formula	case	functional	remark	indium 3d core-level binding energy minus its mean value in the film without defects [eV]
low-density amorphous InGaZnO₄ (5.53 g/cm³)	In atom (with a share of the trapped electrons; neighbours O at 2.15, 2.15, 2.15 and 2.47 Å; nearest metal In at 2.75 Å; 2.03 Å from the defect) at an O vacancy (charge 0; the missing O was bonded to 2 In and 1 Ga; nearest metals In at 1.5 Å, In at 2.0 Å, Ga at 2.9 Å, Ga at 3.2 Å and In at 3.2 Å)	LAK ΔSCF on r2SCAN geometries	not checked against measurements; a learned potential made the glass	-0.22